AlGaTe2 in Cm
functional: DFT-LDA
remark: doubtful: it includes the strain energy of another functional's geometry
ΔE_mix vs. C2/m GaTe and C2/m AlTe: -9.884 meV atom⁻¹